formula; space group; system; method; remark; result
gaseous TaF3Cl2⁺; -; doublet, cation of: dichlorotrifluorotantalum; ωB97X-D3(BJ); -; "max. bond angle Cl-Ta-F 152 degrees; smallest F–Ta–F bond angle 100 degrees; largest F–Ta–F bond angle 112 degrees"
silicon carbide; P63mc; double Shockley stacking fault (6,2) on (0001), 4H polytype, Zhdanov notation read towards the Si face, 2% biaxial tensile strain in the plane; PBEsol on r2SCAN geometries; not checked against measurements; planar fault energy -1.4 mJ/m²
the gas-phase dissociative ionization e⁻ + AlMe2(dmae) → AlMe2⁺ + dmae + 2 e⁻; -; dmae: 2-dimethylaminoethoxo; B2GP-PLYP-D3(BJ)//ωB97X-D3(BJ); not checked against measurements; thermochemical threshold Eth(0 K) 12.09 eV
the aqueous cleavage of the Ge-O bond of Ge(OH)2F-OGe(OH)3 (a cluster model of GeO2) by HF with H3O⁺; -; 3 further explicit waters, etchant at 1 mol/L, its parts already together, associative path; ωB97M-V/SMD//B3LYP-D4; this method missed its lab check; "ΔG‡(25 °C, largest rise from reactants or any earlier minimum) 26.0 kJ/mol; log10(k_Eyring/s⁻¹) per bond at 25 °C with 1 mol/L pre-associated etchant 8.2"
bare TiN(100) versus amorphous SiO2 with 4.1 OH per nm²; -; "initial uptake of MoCl5 after the inhibitor butanethiol (100 Pa; a full layer wherever it stays), precursor at 10 Pa"; transition-state theory on rev-vdW-DF2//r2SCAN+rVV10 (no better than guessing on published processes); "this method missed its lab check on sticking probabilities; first steps on ideal surfaces, not a film's selectivity; one patch of a glass that a learned potential made; the limits are for a further step that takes 1 s or no time; the slab has a lower form; this approach missed its lab check on selectivity; uptake on SiO2 may be too low; uptake on TiN(100) is rough"; "lower limit of log10 of the uptake rate on TiN(100) over that on SiO2 at 250 °C -24.9; lower limit of log10 of the uptake rate on TiN(100) over that on SiO2 at 400 °C -19.5; lower limit of log10 of the uptake rate on TiN(100) over that on SiO2 at 550 °C -18.0; upper limit of log10 of the uptake rate on TiN(100) over that on SiO2 at 250 °C -20.2; upper limit of log10 of the uptake rate on TiN(100) over that on SiO2 at 400 °C -16.1; upper limit of log10 of the uptake rate on TiN(100) over that on SiO2 at 550 °C -13.5"
SbMe3 adsorbed on hydroxylated α-Al2O3(0001), with 15.3 bridging OH per nm²; -; non-dissociative adsorption, θ = 0.73 nm⁻²; rev-vdW-DF2//r2SCAN+rVV10; not checked against measurements; energy of adsorption, negative when adsorption is favorable -0.50 eV
rutile-structured TiO2 with 2 lanthanum substituted for titanium and 1 missing oxygen atom per 8 formula units; -; most stable arrangement found, (001)-oriented film, 0% in-plane biaxial strain, P1 symmetry, axes of the ideal rutile cell, a ≤ b, monodomain, clamped-cell response at 0 K; DFT-PBEsol; "the same calculation in r2SCAN+rVV10 missed its lab check; the rutile cell is partly reconstructed; r2SCAN+rVV10 missed a lab check of how strain shifts anatase's soft mode; undoped rutile TiO2 comes out much too soft"; "field-induced polarization perpendicular to the film at 1 MV/cm, for the softer field polarity 2.94 μC cm⁻²; out-of-plane energy storage density at 1 MV/cm (softer polarity) 1.48 J/cm³"
one Sb atom on free-standing graphene with a divacancy whose 4 rim atoms are replaced by N and O in turn; -; -; rev-vdW-DF2 on r2SCAN+rVV10 geometries; the same calculation in r2SCAN+rVV10 missed its lab check; "depth of the deepest binding site below the free-atom energy (positive if bound) 1.27 eV; penetration transition-state energy vs. free atom 1.03 eV; lowest-energy-site energy with respect to an adatom on the pristine monolayer -1.09 eV; ΔETS for passing through the sheet (ref. adatom on pristine sheet) 1.21 eV"
bixbyite In2O3; Ia-3; Mn on In's site, charge 0, spin 2, on the In site with 6 O at a mean 2.19 Å, about C2 symmetry, nucleus: In with 6 O at 2.14 to 2.20 Å, 3.39 Å from the atom with the most spin, mean of 2 alike; DD-PBE0 on HSE06 geometries; the isotropic part lacks core polarization; "A_iso(¹¹⁵In) 9.61 MHz; ¹¹⁵In dipolar hyperfine coupling T (A∥ = A_iso + 2T) 0.51 MHz"
WSi2; I4/mmm; Ni migration by the vacancy mechanism, on Si's site, paired with a vacancy of Si, rich limits set by the pure elements or spontaneous vacancies, ignoring other compounds; PBEsol on r2SCAN geometries; "the same calculation in r2SCAN missed its lab check; may not be converged with the cell's size; a lower, disordered structure isn't counted; diffusion in real samples may be far faster"; "activation energy of diffusion with equilibrium vacancies, W-rich 2.56 eV; activation energy of diffusion with equilibrium vacancies, Si-rich 3.23 eV"
gaseous AlCl2(NMe2); -; name: dichloro(dimethylamido)aluminium; PBE0-D3(BJ)//ωB97X-D3(BJ); -; vertical ionization energy 8.73 eV
AuF3 → AuF2 + F (gas phase); -; -; ωB97M-V//ωB97X-D3(BJ); not checked against measurements; D_0 1.73 eV
amorphous In-Ga-Zn oxide (In:Ga:Zn = 4:2:3); -; "Zn atom (bonded to 4 O; 3.23 Å from the defect) at an O vacancy holding one H (charge +1; as H on metal; the missing O was bonded to 1 In, 1 Ga and 1 Zn; nearest metals Ga at 1.8 Å, In at 2.1 Å, Zn at 2.4 Å, In at 3.2 Å and Zn at 3.3 Å)"; LAK on r2SCAN geometries; "such values missed their lab check; a learned potential made the glass"; nuclear quadrupole coupling constant C_Q of ⁶⁷Zn -21.8 MHz
tetragonal rutile tin dioxide; -; substitutional mercury on the tin site (HgSn), defect charge of -2; DFT-r2SCAN; such values missed their lab check; "initial-state contribution to the O 1s XPS binding-energy shift from the pristine crystal, averaged over 2 atoms 2.2 Å from the defect centre -1.32 eV; initial-state contribution to the O 1s XPS binding-energy shift from the pristine crystal, averaged over 4 atoms 2.3 Å from the defect centre -1.58 eV; initial-state contribution to the O 1s XPS binding-energy shift from the pristine crystal, averaged over 4 atoms 3.6 Å from the defect centre -0.60 eV"
interstitial H in amorphous InGaZnO4 of low density (5.53 g/cm³); -; charge +1, as a hydroxyl whose O is bonded to In at 2.10 Å, In at 2.10 Å, with the next O 1.65 Å from H; DFT-r2SCAN; "a learned potential made the glass; this method's wavenumbers just missed their lab check"; "harmonic O-H stretching frequency 3142 cm⁻¹; R_O-H 0.990 angstrom; Bader charge of H 0.62 e"
isolated neutral Mn–Os diatomic system; -; head-on impact, CM-frame energies, lowest electronic state obtained; scalar-relativistic r2SCAN; "not checked against measurements; lacks spin-orbit coupling, which matters here"; "closest-approach distance at 1 eV 1.661 angstrom; closest-approach distance at 3 eV 1.570 angstrom; closest-approach distance at 10 eV 1.430 angstrom; closest-approach distance at 30 eV 1.263 angstrom; closest-approach distance at 100 eV 1.050 angstrom"